r²SCAN+rVV10 run on wurtzite ZnS with Ca on 4.17% of the cation sites, stress-free, one quasi-random Zn46Ca2S48 cell, single domain finished: clamped-ion piezoelectric coefficient e33 = -0.70 C m⁻², internal-strain term of e33 = 1.04 C m⁻², C33 (clamped-ion) = 179 GPa